Crystal	Symmetry	System	Functional	Remark	Result
monoclinic ZrO2	P21/c	B on O's site, on the 4e site with 3 Zr + 1 O neighbours at a mean 2.21 Å	DD-RSH-CAM	-	transition level ε(3+/+) measured from the VBM 4.36 eV; transition level ε(3+/+) measured down from the CBM 1.93 eV; transition level ε(+/−) measured from the VBM 5.23 eV; transition level ε(+/−) measured down from the CBM 1.06 eV; transition level ε(−/3−) measured from the VBM 5.41 eV; transition level ε(−/3−) measured down from the CBM 0.88 eV
Ni on W's site in free-standing monolayer 2H-WSe2	-	-	r²SCAN+rVV10 + SOC	such values missed their lab check	transition level ε(−/2−) measured from the VBM 1.74 eV; transition level ε(−/2−) measured down from the CBM -0.33 eV; (-1/-2) transition level referenced to vacuum -3.35 eV
extra Li atom in densified amorphous SiO2	-	mean of per-cell minimum-energy sites	r²SCAN	not checked against measurements; the glass is a bond-switching model; charge or spin leaves the guest in some cells	transition level ε(+/0) measured from the VBM 5.31 eV
B-Ta2O5	C2/c	Ir substituting for Ta (IrTa)	DD-RSH-CAM	spin-orbit coupling matters here, and is left out; less sure for a partly filled d or f shell; a charge may not be stable	transition level ε(3+/2+) measured from the VBM 1.36 eV; transition level ε(3+/2+) measured down from the CBM 4.29 eV; transition level ε(2+/+) measured from the VBM 1.38 eV; transition level ε(2+/+) measured down from the CBM 4.27 eV
O on Se's site beside a vacancy of Se in the same plane in free-standing monolayer 2H-MoSe2	-	-	HSE06	such values missed their lab check	transition level ε(+/0) measured from the VBM -0.15 eV; transition level ε(+/0) measured down from the CBM 2.13 eV; (+1/0) transition level referenced to vacuum -5.87 eV; transition level ε(0/−) measured from the VBM 1.40 eV; transition level ε(0/−) measured down from the CBM 0.58 eV; (0/-1) transition level referenced to vacuum -4.33 eV
α-TeO2	P41212	S substituting for O (SO)	r²SCAN with HSE06 band edges	the host's gap may be too narrow; the carriers probably lie mostly on the host's atoms	transition level ε(4+/0) measured from the VBM 1.43 eV; transition level ε(4+/0) measured down from the CBM 2.73 eV; transition level ε(0/2−) measured from the VBM 3.31 eV; transition level ε(0/2−) measured down from the CBM 0.86 eV
rhombohedral LiNbO3	R3c	interstitial B (B(i))	r²SCAN with HSE06 band edges	a lower state may be missing; a charge may not be stable; the host's gap is unsure	transition level ε(+/−) measured from the VBM 4.94 eV; transition level ε(+/−) measured down from the CBM 0.09 eV
β-Si3N4	-	Sb substituting for N (SbN), N sublattice position coordinated by 3 Si atoms, mean separation 1.74 Å, total spin magnetization 0 μB (charge state +4), 1 μB (charge state +3)	HSE06	it has rearranged away from the named sites; an unsure charge correction	transition level ε(4+/3+) measured from the VBM 0.09 eV; transition level ε(4+/3+) measured down from the CBM 5.68 eV
Cu2O	Pn-3m	interstitial F (F(i))	r²SCAN with HSE06 band edges + a polaron self-interaction correction	a lower state may be missing; spin-orbit coupling matters here, and is left out; may be too deep	transition level ε(0/−) measured from the VBM 0.60 eV; transition level ε(0/−) measured down from the CBM 1.43 eV
quartz (SiO2)	P3221	As substituting for O (AsO)	DD-RSH-CAM	an unsure finite-size correction; the carriers may be the host's own; a charge may not be stable; the host's gap may be too wide; this method missed its lab check	transition level ε(5+/4+) measured from the VBM 1.96 eV; transition level ε(5+/4+) measured down from the CBM 8.97 eV
ScAl7N8	Cm	C substituting for Al (CAl), ordered-alloy cell, site 2a, N coordination number 4, mean interatomic distance to these N atoms 1.91 Å	G₀W₀@r²SCAN + r²SCAN relaxation energies	a charge may not be stable; an unsure finite-size correction; the host's gap may be too narrow; not converged with the cell's size; not checked against measurements	transition level ε(2−/3−) measured from the VBM 5.58 eV
Dy2O3	Ia-3	P substituting for O (PO)	r²SCAN with HSE06 band edges	an unsure finite-size correction; the host's gap may be too narrow; this method missed its lab check; 4f levels left out	transition level ε(5+/+) measured from the VBM 2.38 eV; transition level ε(5+/+) measured down from the CBM 3.07 eV
3C-SiC	F-43m	B on C's site next to a vacancy of C, in its lowest form at each charge	r²SCAN	not checked against measurements	transition level ε(+/0) measured from the VBM 1.58 eV; rate of change with pressure of E_T − E_V for the (+1/0) level -5 meV/GPa; d[E_C − ε(+1/0)]/dP 2 meV/GPa
cadmium atom replacing gallium in a free-standing GaS monolayer	-	-	HSE06	such values missed their lab check	transition level ε(+/0) measured from the VBM 0.76 eV; transition level ε(+/0) measured down from the CBM 2.48 eV; (+1/0) transition level referenced to vacuum -6.02 eV; transition level ε(0/−) measured from the VBM 1.22 eV; transition level ε(0/−) measured down from the CBM 2.01 eV; (0/-1) transition level referenced to vacuum -5.55 eV
wurtzite AlN	P63mc	Y substituting for Al (YAl)	r²SCAN with HSE06 band edges + a polaron self-interaction correction	less sure for a partly filled d or f shell; the host's gap may be too narrow	transition level ε(+/0) measured from the VBM 0.48 eV; transition level ε(+/0) measured down from the CBM 5.12 eV
alpha-CaF2	-	F vacancy defect (VF), most favourable atomic arrangement for each defect charge	DD-r²SCAN	not checked against measurements	transition level ε(0/−) measured from the VBM 11.14 eV; rate of change with pressure of E_T − E_V for the (0/-1) level 49 meV/GPa; d[E_C − ε(0/-1)]/dP 22 meV/GPa